DFT results

amorphous phase of In-Ga-Zn-O with 1:1:2 cation stoichiometry, Zn atom (bonded to 5 O; 3.99 Å from the defect) at interstitial H (charge -1; as a hydroxyl; nearest metals Zn at 2.6 Å, Zn at 2.6 Å, Ga at 2.6 Å, Ga at 2.6 Å and In at 2.9 Å) | r2SCAN (remark: not checked against measurements; a learned potential made the glass; metals trap two of the electrons, and in HSE06 such forms are almost never as stable as charge +1; includes a lasting rearrangement of the glass; without the cell's charged background, about 0.2 eV higher per unit of positive charge; with the core hole its sign may differ) | initial-state chemical shift of the Zn 1s binding energy from its mean in the defect-free film -0.27 eV | initial-state ΔBE(Zn 1s) vs. the same atom without the defect -0.06 eV
a-InGaZnO4 obtained at a quenching rate of 270 K ps⁻¹, Zn atom (bonded to 4 O; 3.99 Å from the defect) at an O vacancy (charge 0; the missing O was bonded to 1 In and 2 Ga; nearest metals Ga at 1.4 Å, Ga at 1.5 Å, In at 2.3 Å, In at 3.3 Å and In at 3.7 Å) | r2SCAN (remark: not checked against measurements; a learned potential made the glass; includes a lasting rearrangement of the glass; with the core hole its sign may differ) | initial-state chemical shift of the Zn 1s binding energy from its mean in the defect-free film -0.14 eV | initial-state ΔBE(Zn 1s) vs. the same atom without the defect 0.01 eV